First-principles data

- HfNF in Pmmn: r²SCAN+rVV10 (remark: without LO-TO splitting) highest Γ-point phonon frequency 711 cm^-1